Calculated properties

DFT-r2SCAN run on TiNi2Ru [P4/mmm, No. 123] finished: interband ε2 (0.5 eV) = 42, interband ε2 (0.75 eV) = 28, interband ε2 (1 eV) = 31, interband ε2 (1.25 eV) = 46, interband ε2 (1.5 eV) = 45, interband ε2 (2 eV) = 45
r2SCAN+rVV10 run on Na2UNp2S6 [C2/m] finished: energy above hull = 57 meV/atom, cohesive energy = 5.16 eV/atom, density = 5.66 g/cm³, formation energy with spin-orbit coupling = -1.809 eV/atom